| Formula | Functional | Remark | Static k value |
|---|---|---|---|
| glassy As₃₄S₆₆ (at.%) | r2SCAN | a learned potential made the glass | 7.81 |
| glassy (Al₂O₃)₀.₄₆(ZrO₂)₀.₃₆₅(SiO₂)₀.₁₇₅ | r2SCAN | a learned potential made the glass | 11.0 |
| glassy (ZrO₂)₀.₇₄₂(Ta₂O₅)₀.₂₅₈ | r2SCAN | a learned potential made the glass | 20.8 |
| glassy SnO₂–In₂O₃–Ga₂O₃ (66.7 mol% SnO₂, 24.7 mol% In₂O₃, 8.7 mol% Ga₂O₃) | r2SCAN | a learned potential made the glass | 14.8 |
| glassy (HfO₂)₀.₅₄₃(ZrO₂)₀.₂₆₆(SiO₂)₀.₁₂₈(Ta₂O₅)₀.₀₆₄ | r2SCAN | a learned potential made the glass | 18.5 |
| glassy Hf₀.₆₈La₀.₃₂O₁.₀₃₈N₀.₅₃₅ | r2SCAN | a learned potential made the glass | 23.2 |
| glassy (HfO₂)₀.₆₁₆(Nb₂O₅)₀.₁₆₃(SiO₂)₀.₂₂₁ | r2SCAN | a learned potential made the glass | 16.2 |
| amorphous Ge37Sb14Te39Se10 | r2SCAN | a learned potential made the glass | 31.1 |
| glassy (SiO₂)₀.₆₂₉(B₂O₃)₀.₂₅₈(ZrO₂)₀.₁₁₃ | r2SCAN | a learned potential made the glass | 4.40 |
| glassy Al₀.₈B₀.₂O₀.₈₄₆N₀.₄₃₆ | r2SCAN | a learned potential made the glass | 9.20 |
| glassy (HfO₂)₀.₆₇₁(Al₂O₃)₀.₁₅₅(La₂O₃)₀.₀₈₇(SiO₂)₀.₀₈₇ | r2SCAN | a learned potential made the glass | 16.3 |
| glassy Si₀.₇₉B₀.₂₁O₁.₄₂₆N₀.₃₁₃ | r2SCAN | a learned potential made the glass | 4.26 |
| glassy (HfO₂)₀.₈₀₂(Al₂O₃)₀.₁₉₈ | r2SCAN | a learned potential made the glass | 15.5 |
| amorphous Al80Li20 oxide | r2SCAN | a learned potential made the glass | 7.74 |
| glassy Ge₂₂Sb₁₀Te₂₉Se₃₉ (at.%) | r2SCAN | a learned potential made the glass | 16.3 |
| glassy (Al₂O₃)₀.₃₉₁(HfO₂)₀.₃₇₇(SiO₂)₀.₁₇₄(Y₂O₃)₀.₀₅₈ | r2SCAN | a learned potential made the glass | 11.4 |
| glassy (Al₂O₃)₀.₄₁₈(SiO₂)₀.₅₀₇(Y₂O₃)₀.₀₇₅ | r2SCAN | a learned potential made the glass | 7.39 |
| glassy (SiO₂)₀.₆₉₁(Li₂O)₀.₂₁₂(ZnO)₀.₀₉₇ | r2SCAN | a learned potential made the glass | 6.17 |
| amorphous Al₁₉.₆Zr₇.₅Si₇.₂Mg₃.₄O₆₂.₃ | r2SCAN | a learned potential made the glass | 9.60 |
| glassy (SiO₂)₀.₈₃₁(Al₂O₃)₀.₀₉₃(ZrO₂)₀.₀₇₇ | r2SCAN | a learned potential made the glass | 4.63 |
| amorphous Si57Al43 oxynitride with 49% N | r2SCAN | a learned potential made the glass | 8.48 |
| glassy (SiO₂)₀.₅₅(GeO₂)₀.₄₅ | r2SCAN | a learned potential made the glass | 4.43 |
| amorphous Zn74In26 oxide | r2SCAN | a learned potential made the glass | 14.4 |
| glassy Al₀.₈La₀.₂O₀.₈₇₉N₀.₄₁₄ | r2SCAN | a learned potential made the glass | 13.1 |
| glassy (HfO₂)₀.₄₂₂(Lu₂O₃)₀.₂₀₅(ZrO₂)₀.₃₇₃ | r2SCAN | a learned potential made the glass | 19.3 |
| glassy (HfO₂)₀.₇₁(SiO₂)₀.₁₆(ZrO₂)₀.₁₃ | r2SCAN | a learned potential made the glass | 15.0 |
| glassy In₂O₃–SnO₂–Ga₂O₃ (59.5 mol% In₂O₃, 27.6 mol% SnO₂, 12.9 mol% Ga₂O₃) | r2SCAN | a learned potential made the glass | 16.4 |
| glassy In₂O₃–ZnO (46 mol% In₂O₃, 54 mol% ZnO) | r2SCAN | a learned potential made the glass | 14.7 |
| glassy (In₂O₃)₀.₃₃₁(SnO₂)₀.₄₀₆(Ga₂O₃)₀.₁₇₃(SiO₂)₀.₀₉ | r2SCAN | a learned potential made the glass | 14.4 |
| glassy Ge₄₈S₅₂ (at.%) | r2SCAN | a learned potential made the glass | 17.6 |
| amorphous In77Mg16Al7 oxide | r2SCAN | a learned potential made the glass | 14.4 |
| glassy (Al₂O₃)₀.₅₆(Ta₂O₅)₀.₃₂(La₂O₃)₀.₁₂ | r2SCAN | a learned potential made the glass | 14.5 |